First-principles data

- Ca4BiTe2Br (space group P2): PBEsol harmonic average of the effective mass of holes over crystal directions 0.428 mₑ, total-energy difference E − E(ordered I4/mmm) 8.299 meV per atom
- indium gallium magnesium oxide (InGaMgO4) (space group R3m): LDA (remark: doubtful) harmonic average of the effective mass of holes over crystal directions 2.822 mₑ
- Ti2Pt2InSb (space group I-42d), +2.4% biaxial strain in the (001) plane: LAK harmonic average of the effective mass of holes over crystal directions 0.758 mₑ
- PtN2O2 (space group R-3m): TASK (remark: doubtful) harmonic average of the effective mass of holes over crystal directions 3.488 mₑ
- Ca2CoO3Br (space group P4/nmm): r2SCAN+D3(BJ) harmonic average of the effective mass of holes over crystal directions 4.916 mₑ, G_VRH 43.45 GPa, Hill-averaged Young's modulus 105.4 GPa, stiffness matrix element C11 215.3 GPa, stiffness matrix element C12 52.88 GPa
- AlGaP2Te4Se4 (space group P1): PBEsol harmonic average of the effective mass of holes over crystal directions 0.305 mₑ
- MgLa2SiSe6 (space group R-3): vdW-DF-cx harmonic average of the effective mass of holes over crystal directions 0.397 mₑ
- magnesium vanadium oxide (Mg2VO3) (space group Immm), -2% [010] uniaxial strain: PBEsol (remark: doubtful) harmonic average of the effective mass of holes over crystal directions 1.951 mₑ
- C4H6N6O3 (space group C2/c): LDA (remark: doubtful) harmonic average of the effective mass of holes over crystal directions 3.850 mₑ
- Sr10N4SeS3 (space group P1), -3% (010) biaxial strain: MS0 harmonic average of the effective mass of holes over crystal directions 1.820 mₑ
- C10H6S2 (space group P-1), on the lattice of C10H6Se2: HSE06+D3 (remark: doubtful) harmonic average of the effective mass of holes over crystal directions 3.676 mₑ
- C16H20S2 (space group P-1): rVV10 (remark: doubtful) harmonic average of the effective mass of holes over crystal directions 3.064 mₑ
- magnesium mercury beryllium sulfide (MgHg2Be2S5) (space group I-4m2): PBEsol harmonic average of the effective mass of holes over crystal directions 0.418 mₑ, G_VRH 24.45 GPa, Hill-averaged Young's modulus 65.89 GPa, stiffness matrix element C11 109.7 GPa, stiffness matrix element C12 37.69 GPa
- C4Se6 (space group P21/c), at 2 gigapascals: rVV10 (remark: doubtful) harmonic average of the effective mass of holes over crystal directions 1.268 mₑ
- AgAlSiTe4 (space group I-4), +2.4% [001] uniaxial strain: LDA harmonic average of the effective mass of holes over crystal directions 0.284 mₑ
- PS2 (space group C2/m): MGGAC harmonic average of the effective mass of holes over crystal directions 0.369 mₑ
- MgCd3SeTe3 (space group Cm): PBEsol harmonic average of the effective mass of holes over crystal directions 0.239 mₑ, G_VRH 13.18 GPa, Hill-averaged Young's modulus 35.77 GPa, Poisson's ratio ν_H in the Hill approximation 0.357, speed of sound (longitudinal, polycrystalline) 3.346 km/s
- Ca2BiNbO6 (space group C2/m): WC harmonic average of the effective mass of holes over crystal directions 0.568 mₑ
- CdI2-type hafnium disulfide: r2SCAN+D3(BJ) harmonic average of the effective mass of holes over crystal directions 0.780 mₑ
- Na2InGaTe4 (space group Amm2): WC (remark: doubtful) harmonic average of the effective mass of holes over crystal directions 1.008 mₑ
- Ga2AlB2As5 (space group Cm), -0.5% (010) biaxial strain: PBEsol (remark: doubtful: the gap is so narrow that the bands may be inverted) harmonic average of the effective mass of holes over crystal directions 0.324 mₑ
- CaZrP2O8 (space group C2/m): r2SCAN (remark: doubtful) harmonic average of the effective mass of holes over crystal directions 3.556 mₑ
- magnesium tin oxide (MgSn3O4) (space group I4mm), +3.6% shear deformation between [110] and [001]: rev-vdW-DF2 harmonic average of the effective mass of holes over crystal directions 0.921 mₑ, strain-induced change in total energy 1.079 meV per atom, tangential stress 0.536 GPa
- HfTiS4 (space group C2/m): r2SCAN+D3(BJ) harmonic average of the effective mass of holes over crystal directions 0.649 mₑ
- SrInCuS2Se (space group Cmcm): PBEsol harmonic average of the effective mass of holes over crystal directions 1.025 mₑ
- C6H14O5 (space group C2), at 6 gigapascals: mBEEF harmonic average of the effective mass of holes over crystal directions 1.901 mₑ
- CdTe (space group P42/mnm), +2.25% shear strain between [001] and [110]: GLLB-SC harmonic average of the effective mass of holes over crystal directions 0.251 mₑ; vs expt.: unstrained CdTe (zincblende, F-43m): hole mass = 0.75 m_e
- magnesium mercury telluride (Mg3Hg2Te5) (space group I-4m2): r2SCAN harmonic average of the effective mass of holes over crystal directions 0.321 mₑ, G_VRH 13.79 GPa, Hill-averaged Young's modulus 36.97 GPa, stiffness matrix element C11 61.79 GPa, stiffness matrix element C12 22.11 GPa
- Li2CdSTe (space group P3m1), +4.5% biaxial strain in (0001), no Poisson relaxation: r2SCAN harmonic average of the effective mass of holes over crystal directions 0.379 mₑ, strain-induced change in total energy 21.50 meV per atom, mean in-plane stress σ_∥ (positive = tensile) 3.137 GPa
- MgK2SiTeSe3 (space group Cm), same cell size and shape as MgTl2SiTeSe3: PBEsol+SOC (remark: doubtful) harmonic average of the effective mass of holes over crystal directions 0.608 mₑ
- hafnium gallium fluoride (HfGa2F8) (space group C2/m): PBEsol harmonic average of the effective mass of holes over crystal directions 1.551 mₑ
- ilmenite-type calcium stannate, +2.25% shear deformation between [0001] and [1-100]: r2SCAN (remark: doubtful) harmonic average of the effective mass of holes over crystal directions 2.203 mₑ